First-principles data

[PBE] ordered W₀.₅Mo₀.₅ [Cmmm], -1% biaxial strain in the (100) plane: lowest q = 0 optical phonon frequency ν_opt (minus sign if imaginary) = 141.7 cm-1
[PBEsol] Mn1 N1 [Fm3̄m] (remark: not the ground state): net magnetic moment μ = 1.4 μ_B/atom